Computed values

Q: What does r2SCAN meta-GGA give for double perovskite Sr2IrCuO6 (remark: not the ground state)?
A: The density of states within about 0.2 eV of the Fermi energy is 0.201 states/eV per atom, the spin polarization ratio near the Fermi energy is -3.86 % and the largest atomic spin magnetic moment is 1.294 μ_B.

Task: estimate the MACE-MPA-0 (machine-learned potential) result for ordered MnGaAl0.5In0.5 (space group #38).
Answer: VRH shear modulus G 50.46 GPa, E_VRH 123.7 GPa, mixing enthalpy with respect to Amm2 MnGaAl and Amm2 MnGaIn 13.28 meV/atom, isotropic Poisson ratio (VRH) 0.225, polycrystalline longitudinal sound velocity 4.824 km/s and shear sound speed (polycrystalline) 2.872 km/s

Task: estimate the BEEF-vdW result for Br substituting for Se (next to 3 In) in In4SnSe8 (space group R3m) (1 in 16) (remark: doubtful: it includes the strain energy of another functional's geometry).
Answer: substitution energy -0.94 eV

Task: estimate the DFT (PBEsol) result for a nitrogen-on-oxygen substitution (N_O) (5-fold site) in Sr2NiPoO6 (space group #12) (sublattice concentration 1/18) (remark: doubtful: the moment doesn't fit the electron count, so bands are partly filled on this k-mesh).
Answer: total magnetic moment per cell 0.874 μ_B and largest atomic spin magnetic moment 0.356 μ_B

Task: estimate the HSE06 hybrid DFT result for ordered GaP0.2As0.4Sb0.4 (space group #8).
Answer: formation enthalpy -0.35 eV/atom

Q: What does HSE12s+SOC give for a (110)-oriented surface of TaWGe2Si2 (space group #123) (9.3 Å thick)?
A: The density of states within about 0.2 eV of the Fermi energy is 0.494 states/eV per atom.

Task: estimate the DFT-LDA result for SnZn3S4 (space group #215) (remark: doubtful: the gap is so narrow that the bands may be inverted).
Answer: harmonic mean of the directional hole effective masses 0.679 m0

Q: What does DFT (PBEsol) give for Pb3S2Se (space group #11) (remark: doubtful: it relaxed to a cell whose proportions differ from the given one's by over 8%)?
A: The mean atomic volume is 26.7 Å3/atom.

Task: estimate the HSE06 hybrid DFT result for a lithium-on-copper substitution (Li_Cu) in CuFeCoGe2 (space group #13) (sublattice concentration 1/6).
Answer: density of states within about 0.4 eV of the Fermi energy 0.281 states/eV per atom

Task: estimate the r2SCAN meta-GGA result for Mg substituting for Ag in NbAgIn2 (space group P4/mmm) (1 in 8).
Answer: substitution energy -0.02 eV

Q: What does HSE06 hybrid DFT give for a neutral sulfur-on-iridium antisite (S_Ir) in CuIrGeS4 (space group #74) (28-atom supercell, elemental reference states) (remark: doubtful: it includes the strain energy of another functional's geometry)?
A: The energy of formation is 5.29 eV.

Task: estimate the DFT (PBEsol) result for a (100)-oriented surface of MgH2OCl2 (space group #62) (13.2 Å thick).
Answer: surface formation energy 0.25 J m-2

Q: What does DFT (PBEsol) give for a slab model of the (110) surface of Cs2Rh2NiS4 (roughly 8 angstroms thick, using the ordered phase's crystallographic axes, outermost sulfur atoms replaced by tellurium)?
A: The average nearest-neighbor distance is 2.530 Å, the vertical height h between the lowest and highest atoms is 7.319 Å and the nearest-neighbour distance from a substitution site to the rest of the slab is 2.477 Å.

Task: estimate the HSE06 hybrid DFT result for a (001)-oriented surface of InRhO3 (space group #62) (10.5 Å thick).
Answer: calculated smallest direct gap 2.237 eV

Task: estimate the PBEsol+DMFT result for the (001) surface of Ni4ZnO5 (space group Immm) (14.6 Å film) (remark: not the ground state).
Answer: long-time d-shell moment in the paramagnet (maximum over sites) 1.908 μ_B and maximum equal-time d-shell moment 1.933 μ_B

Q: What does DFT (PBEsol) give for the (11-20) surface of CoWP2 (space group P63/mmc) (8.2 Å film)?
A: The density of states within about 0.2 eV of the Fermi energy is 0.692 states/eV per atom.

Task: estimate the r2SCAN meta-GGA result for Ca2Ag3In2 (space group #12).
Answer: a 11.33 Å, cell length b 4.510 Å, unit cell dimension c 7.208 Å, density 6.224 g/cm³, average nearest-neighbor distance 2.935 Å and ∠(a, c) of the conventional cell 113.5 deg

Q: What does Stillinger-Weber (force field) give for Zn2SeTe (space group I-42d)?
A: The bulk modulus B_0 is 75 GPa.

Task: estimate the DFT (PBEsol) result for a (001)-oriented surface of La5Pt2 (space group #15) (3.6 Å thick).
Answer: surface formation energy 1.01 J m-2

Task: estimate the r2SCAN+rVV10 result for a (110)-oriented surface of SrSc4Ni5 (space group #123) (6.8 Å thick).
Answer: calculated E_gap 0.00 eV

Task: estimate the SG4 result for a neutral vacancy on the selenium sublattice (V_Se) in AuGa2Se4 (space group #111) (28 atoms/cell).
Answer: density of states within about 0.4 eV of the Fermi energy 0.368 states/eV per atom

Task: estimate the r2SCAN meta-GGA result for a (110)-oriented surface of TiHfCN (space group #123) (4.4 Å thick).
Answer: average nearest-neighbor distance 2.128 Å, slab thickness between the outermost nuclei 2.383 Å and shortest interatomic distance 2.115 Å

As measured, CuI (F-43m) has a = 6.04 Å (zincblende (B3), 298 K) and a density of 5.68 g/cm³ (marshite, cubic, specific gravity).
Q: What does r2SCAN meta-GGA give for zinc-blende copper iodide?
A: The a is 6.019 Å, the density is 5.800 g/cm³, the average nearest-neighbor distance is 2.606 Å and the avg. distance from I to its 4 NNs is 2.606 Å.

Task: estimate the r2SCAN meta-GGA result for a silver-on-ruthenium substitution (Ag_Ru) in Ti2Ru (space group #123) (sublattice concentration 1/8).
Answer: a 3.081 Å, unit cell dimension c 9.808 Å, mean dopant–neighbour distance over the 8 closest atoms 2.727 Å and change in average atomic volume 1.238 %

Q: What does r2SCAN+D3(BJ)-ATM give for a (11-20)-oriented surface of Ti4GaC2Se (space group #187) (6.3 Å thick)?
A: The WF is 3.56 eV.

Task: estimate the HSE06 hybrid DFT result for Pb3CdSnTe5 (space group Cm).
Answer: calculated widest band gap in the vicinity of the Fermi level 0.707 eV and calculated E_gap (HOMO-LUMO) 0.707 eV

Task: estimate the HSE06 hybrid DFT result for Cd3ZnSTeSe2 (space group Amm2).
Answer: mean atomic volume 28.0 Å3/atom

Q: What does DFT (PBEsol) give for MnRe5Cd2Ge4 (space group #65) (remark: not the ground state)?
A: The magnetic moment is 0.24 μB/atom.

Task: estimate the DFT-LDA result for a (100)-oriented surface of CsAlTe2 (space group #15) (11.1 Å thick) (remark: doubtful: it includes the strain energy of another functional's geometry).
Answer: surface formation energy 0.19 J m-2

Q: What does r2SCAN meta-GGA give for a (10-10)-oriented surface of U4ReOsAl6 (space group #164) (13.6 Å thick) (remark: doubtful: it includes the strain energy of another functional's geometry)?
A: The surface formation energy is 1.94 J m-2.

Q: What does r2SCAN meta-GGA give for Se substituting for P (site 2 of 2) in In5P3As2 (space group C2/m) (1 in 9)?
A: The substitution energy is -1.37 eV.

Task: estimate the DFT (PBEsol) result for a bismuth-on-lead substitution (Bi_Pb) in Sr2PbSnO6 (space group #14) (sublattice concentration 1/4).
Answer: substitution energy -0.19 eV